First-principles data

According to HSE, the (100) surface of Ta-Co compound TaCo5 [Cmmm] (3.6 Å film) has a calculated band gap of 0.0 eV.